DFT results

HSE run on rutile GeO2 (P42/mnm), ruthenium substitutional on germanium (RuGe), charge 0, spin 1, about D2h symmetry, nucleus: Ru with 6 O at 1.95 Å, part of the defect and with the most spin (remark: transition-metal guests' couplings missed their lab check; the orbital term is left out, and may be large) finished: principal ¹⁰¹Ru hyperfine coupling constant of smallest magnitude = 41.3 MHz, ¹⁰¹Ru A-tensor eigenvalue with the second-largest absolute value = 97.6 MHz, principal ¹⁰¹Ru hyperfine coupling constant (largest in magnitude) = 98.4 MHz, core-polarization contribution to the ¹⁰¹Ru Fermi-contact hyperfine term = 21.3 MHz